DFT results

1. reaction Ru(CH3NC(CH3)NCH2)(Me-amd)(CO)2* → Ru(Me-amd)(CO)2* + CH3NC(CH3)NCH2* on Ru(10-15), Me-amd: N,N'-dimethylacetamidinate: rev-vdW-DF2 (remark: this method puts whole depositions too far uphill) reaction energy at infinite separation of the adsorbed species -1.42 eV
2. gaseous ZnH(NMe2): PBE0-D3(BJ) molecular dipole moment 0.22 D, energy of the highest-lying occupied molecular orbital -5.73 eV, calculated HOMO-LUMO energy gap 5.27 eV, ZPE 230.2 kJ mol⁻¹, S°(298 K) 323 J/(mol K), harmonic IR peak position of the most intense band 2953 cm⁻¹
3. CH3 adsorbed on the Al/Ni-terminated NiAl(110) surface: RPBE//rev-vdW-DF2 (remark: the same calculation in rev-vdW-DF2 missed its lab check) surface binding energy of the adsorbate, Eb (negative if bound) -1.12 eV, E_form using CH4 gas and H2 gas as references 1.25 eV
4. SiH4 adsorbed on the amorphous Al2O3 surface carrying 7.2 OH per square nanometre, coverage 0.90 per nm², intact: RPA@PBEsol//r2SCAN+rVV10 (remark: not checked against measurements; one small patch, and a learned potential made the glass; the surface is metastable, as it has a lower form; a bond of the surface opens) adsorption energy, negative when adsorption is favourable -0.30 eV
5. otherwise clean (2×1)-Si(001) with a lone Sb atom right below the active site, reaction Cl* + H* → HCl(g) (recombinative desorption) at the two atoms of one dimer (Si-Cl and Si-H), 2.36 nm² cell: r2SCAN+rVV10 (remark: this method missed its lab check on barriers; a lower path may exist; no saddle was found) activation energy Ea 2.96 eV
6. a-ZrO2, reaction Zr-O + NH3 → Zr-NH2 + H-O of one molecule with one Zr-O bond, at one 2.02 Å bond picked as typical, with the attacked Zr bonded to 7 O, and the leaving O to 3 Zr at angles of 107° and 145° to the bond: r2SCAN+rVV10 (remark: this method missed its lab check on reaction energies; a learned potential made the glass; other bonds change too; the search is unsure in glasses with a metal; the attacked bond doesn't fully break) energy of the product minus that of the free molecule plus the empty glass 1.71 eV
7. ordered In0.125Al0.875N (#8), ruthenium on the indium site, an ordered alloy: r2SCAN with HSE06 band edges (remark: such peaks were too low in GaN) emission maximum assuming radiative hole capture by a center of charge 0 2.28 eV
8. Nb, monovacancy: r²SCAN (remark: the same calculation in PBEsol missed its lab check) relaxation volume -8.2 Å^3, slope of the defect formation energy versus biaxial strain in the (110) plane (tensile positive) 41 meV/%, slope of defect formation energy vs. axial tensile strain, uniaxial stress in the [100] direction 27 meV/%
9. single Mo impurity in hydrogenated a-SiC with 42% H, charge +1, Fermi level at mid-gap, mean over cells' lowest sites: r2SCAN+rVV10 on r2SCAN geometries (remark: not checked against measurements; the glass is a bond-switching model) dissolution energy relative to bulk Mo 3.29 eV, insertion energy relative to an isolated Mo atom -2.70 eV
10. a-InGaZnO4 cooled at a rate of 270 × 10¹² K/s, O atom (bonded to 1 Ga and 3 Zn; 3.94 Å from the defect) at interstitial H (charge +1; as a hydroxyl; nearest metals Ga at 2.3 Å, Zn at 2.5 Å, Zn at 2.6 Å, Ga at 2.6 Å and Zn at 2.8 Å): LAK on r2SCAN geometries (remark: such values missed their lab check; a learned potential made the glass; includes a lasting rearrangement of the glass) C_Q (e²qQ/h) of ¹⁷O -2.76 MHz
11. Ir (#225), cleavage along the (211) plane, cut between atomic planes 0.78 Å apart: r²SCAN bonds cut per unit area of the cleavage plane 55.3 per nm², longitudinal modulus along the plane normal 721 GPa
12. zinc-blende Si0.5Ge0.5 (#216), hydrogen in an interstitial position, an ordered alloy, charge 0, spin 1/2, about C3v symmetry, nucleus: Si with 4 Ge at 2.40 to 2.42 Å, 2.41 Å from the atom with the most spin, mean of 3 alike: DD-PBE0 on HSE06 geometries (remark: this charge is never the stable one; probably depends on the cell's size; sensitive to the k-mesh; the isotropic part lacks core polarization) A_iso(²⁹Si) -0.94 MHz, anisotropic ²⁹Si hyperfine constant b (A∥ = a + 2b) -2.29 MHz
13. Co (#194), non-close-packed step running along [1-100] on the (0001) surface, unreconstructed, one layer high, from the vicinal (1 1 -2 10) surface with terraces 6.1 Å wide, mean of two alternating steps: r2SCAN+rVV10 on rescaled PBEsol geometries (remark: this method missed its lab check) step formation energy E_step per unit cell along the step 839 meV, ledge energy per unit length 196.4 meV/Å
14. P42/nmc-phase Hf0.5Zr0.5O2 with 3.12% Gd and 3.12% Ga cation substitution, compensated by vacancies on 1.56% of the O sites, stress-free, one quasi-random Hf15Zr15GdGaO63 cell: r²SCAN (remark: not checked against measurements) shortest pseudocubic lattice parameter 5.090 angstrom, intermediate pseudo-cubic cell parameter 5.093 angstrom, longest pseudocubic lattice constant 5.214 angstrom
15. gaseous tricarbonyl(2,3-dimethylbutadiene)ruthenium (Ru(dmbd)(CO)3), Ru atom (bonded to 7 C), isolated molecule: r2SCAN ΔSCF on r2SCAN+rVV10 geometries (remark: its lab check passed, but lacked some of these elements; less sure for a transition metal in a compound) core-level Ru 3d5/2 binding-energy shift (relative to Ru bonded to 10 C in gaseous RuCp2) 1.64 eV, initial-state part of the Ru 3d5/2 shift (relative to Ru bonded to 10 C in gaseous RuCp2) 1.97 eV, final-state (screening) part of the Ru 3d5/2 shift (relative to Ru bonded to 10 C in gaseous RuCp2) -0.33 eV
16. clean Si(001)-2×1, with its top layer of Ge, reaction Pb (adatom) + Ge (top layer) → Pb (top layer) + Ge (adatom) (incorporation of an adatom), 2.36 nm² cell: r2SCAN+rVV10 (remark: its k-points omit Γ, so the gap may be too wide) calculated gap of the thin slab with its surface states (with Pb as an adatom) 0.67 eV, calculated gap of the thin slab with its surface states (with Pb in the top layer, and the Ge atom that it displaced as an adatom nearby) 0.70 eV